Simulation summary

Q: What does PBEsol+D3(BJ) give for Sr4AlGa3Ge4 (No. 187) (remark: doubtful: it includes the strain energy of another functional's geometry)?
A: The mixing enthalpy with respect to P-6m2 SrAlGe and P-6m2 SrGaGe is 0.728 meV per atom.